Calculated properties

Crystal  Space group  Method  Compression modulus [GPa]
MoWSe$_{4}$  P$\bar{6}$m2, No. 187  GFN1-xTB (tight binding)  49